Nb4MoSi3C8 [P3m1, No. 156] (+0.8% (0001) biaxial strain) was studied in DFT (r2SCAN), where its volume equals 12.7 Å³ per atom.
Within PET-OMat-S (machine-learned potential), PtAgIr6 [P4/mmm, No. 123] is found to have a volume of 15.0 Å³ per atom.
Ba2Sr4N3H3 [C2/m] was studied in r2SCAN+rVV10, where its mean electron mass equals 0.57 electron masses.
Within GW (G0W0 from r2SCAN), ordered GeSe0.5Te0.5 [Cm, No. 8] (+1.5% (001) biaxial strain) is found to have a calculated band gap of 0.65 eV.
CsKSF6 [P312, No. 149] was studied in hybrid DFT (HSE06), where its volume equals 22.0 Å³ per atom.
YTeF [P63/mmc, No. 194] (ε = +3.6% along [11-20], all other strain components zero) was studied in hybrid DFT (HSE06), where its calculated smallest direct gap equals 1.877 eV, its energy relative to the unstrained cell equals 8.859 meV/atom and its uniaxial stress, positive in tension equals 3.171 GPa.
Within DFT-PBEsol, LaCoC2 [P4/nmm, No. 129] (same cell size and shape as ScCoC2) is found to have a density of states within about 0.2 eV of the Fermi level of 0.372 states/eV per atom.
MnNi2Al3 [P4/mmm] was studied in DFT (LDA), where its net moment equals 0.00 μB per atom.
Mg2YSbO6 [R3] (+2.4% shear strain between [0001] and [1-100]) was studied in DFT (r2SCAN), where its mean electron mass equals 0.46 electron masses.
Within DFT (r2SCAN), ordered LaAl0.75In0.25O3 [P-1, No. 2] is found to have a volume of 11.7 Å³ per atom.
MgHg2Te3 [Cmc21, No. 36] was studied in PET-MAD-S 1.6+D3(BJ) (machine-learned potential), where its energy of formation equals -0.47 eV per atom.
Be4CdSnS6 [P2/m, No. 10] was studied in HSE12s (remark: doubtful: it relaxed to a cell whose proportions differ from the given one's by over 8%), where its calculated band gap equals 1.23 eV.